Computed values

transition-state theory on rev-vdW-DF2 on r2SCAN+rVV10 geometries gives a single Cl2 molecule on free-standing 1L h-BN with a triangular N-centred four-atom vacancy whose 6 edge atoms are replaced by O (remark: not checked against measurements; rough, by a factor of ten or more; no tunnelling) a log10 of the rate of crossing the barrier through the sheet in s⁻¹ (per opening, from the gas at 1 bar, 25 °C) of -23.4 and a log10 of the rate of crossing the barrier through the sheet in s⁻¹ (per opening, from the gas at 1 bar, 400 °C) of -7.8.